{"formula": "KH4ClF4", "sg": "P2", "xc": "DFT-HSE06", "calculated bandgap energy [eV]": 7.39}
{"formula": "VAlO4", "sg": "Fd-3m", "xc": "DFT-HSE06", "calculated bandgap energy [eV]": 4.38}
{"formula": "Ga2ScN3", "sg": "Cmc2_1", "xc": "DFT-HSE06", "calculated bandgap energy [eV]": 4.27}
{"formula": "Sc2ON", "sg": "Fd-3m", "xc": "DFT-r2SCAN", "calculated bandgap energy [eV]": 0.00}
{"formula": "LiSbSe2", "sg": "C2/c", "xc": "r²SCAN+rVV10", "calculated bandgap energy [eV]": 0.00}
{"formula": "K2TeSe2", "sg": "Cmc2_1", "xc": "DFT-HSE06", "calculated bandgap energy [eV]": 1.28}
{"formula": "LiCsTe", "sg": "P-6m2", "xc": "DFT-HSE06", "calculated bandgap energy [eV]": 2.72}
{"formula": "Lu2HgO2Cl4", "sg": "P-3m1", "xc": "DFT-HSE06", "calculated bandgap energy [eV]": 3.91}